First-principles data

r2SCAN+rVV10 predicts that one Mg adatom at the A step of Rh(111), the step with a square microfacet (remark: this method missed its lab check on metal adatoms; the slab's magnetism may be an artefact) has an adsorption energy at the step's foot, from the free atom (negative if bound) of -3.733 eV.